{"formula": "Mg4ThTi5O16", "sg": "Cm", "xc": "r2SCANh", "calculated smallest direct band-gap energy Eg,dir [eV]": 3.34, "calculated Eg^SOC [eV]": 3.01, "density [g/cm^3]": 4.59, "decomposition energy ΔEd (compound minus competing phases) [meV/atom]": 188}
{"formula": "CdBe4Te5", "sg": "I-4m2, No. 119", "xc": "G₀W₀@r2SCAN (with r2SCAN's spin-orbit coupling added)", "calculated Eg^dir (G0W0+SOC) [eV]": 2.67, "calculated minimum direct gap minus fundamental gap from G0W0 with spin-orbit coupling [eV]": 0.00}
{"formula": "Ti3Tc2Ag", "sg": "P4/mmm", "xc": "r2SCAN+rVV10", "density [g/cm^3]": 8.00, "decomposition energy ΔEd (compound minus competing phases) [meV/atom]": -5, "cohesive energy [eV atom⁻¹]": 5.60, "N(EF) [per eV per atom]": 0.71}
{"formula": "TlUF6", "sg": "Fm-3m, No. 225", "xc": "r2SCAN+rVV10", "volume per atom [Å^3/atom]": 28.1}
{"formula": "Pd5CdAs", "sg": "P4/mmm, No. 123", "xc": "r²SCAN", "density [g/cm^3]": 10.57, "decomposition energy ΔEd (compound minus competing phases) [meV/atom]": -47, "cohesive energy [eV atom⁻¹]": 3.91, "N(EF) [per eV per atom]": 0.29}
{"formula": "Cs2MgSiO4", "sg": "Cmc2_1, No. 36", "case": "neutral oxygen vacancy", "xc": "r2SCAN+U", "net magnetic moment of the vacancy supercell relative to the pristine supercell [Bohr magnetons]": 0.00}
{"formula": "Ti7VN8", "sg": "Fm-3m", "case": "neutral N vacancy", "xc": "r2SCAN with the RPA's correction", "N vacancy formation energy with RPA correction [eV]": 2.68}
{"formula": "AgHg2AlS4 (001) surface", "sg": "I-42m, No. 121", "xc": "r2SCAN+rVV10", "γ_surf [J/m^2]": 0.32}
{"formula": "MgAl2SiN4 (010) surface", "sg": "Pmn2_1, No. 31", "xc": "band alignment in G0W0 (on r2SCAN's bands)", "remark": "about 0.6 eV less on a face of like energy", "G₀W₀ ionization energy (IE) of the lowest-energy facet [eV]": 7.31, "G0W0 electron affinity [eV]": 0.87}
{"formula": "KBaRhH6", "sg": "F-43m, No. 216", "xc": "evGW0 from r2SCAN", "lowest direct quasiparticle bandgap at the evGW₀ level [eV]": 5.25}
{"formula": "B19 WIr", "xc": "r2SCAN, Reuss's bound at 300 K", "r2SCAN Reuss-averaged bulk modulus at 300 K [GPa]": 349.1}
{"formula": "α-MoGe2", "xc": "r²SCAN", "compression modulus [GPa]": 172}
{"formula": "Ag3Ni3TeO8", "sg": "C2/m, No. 12", "xc": "r²SCAN", "remark": "the magnetic order is undecided", "highest magnetic moment on any atom [Bohr magnetons]": 1.61, "Js [T]": 0.07, "Fermi-level spin polarization magnitude [%]": 40, "FM stabilisation energy against the most favourable competing order [meV per magnetic atom]": 0.0}
{"formula": "P4O8", "sg": "C2/c", "xc": "an optimally tuned hybrid", "calculated band-gap energy [eV]": 7.73}
{"formula": "ZrCoP", "sg": "Pnma", "case": "(013) surface, no spin", "xc": "GGA-PBEsol", "γ_surf [J/m^2]": 2.32}
{"formula": "PdSn3", "sg": "Cmce, No. 64", "case": "neutral tin vacancy", "xc": "r²SCAN", "net magnetic moment of the vacancy supercell relative to the pristine supercell [Bohr magnetons]": 0.00}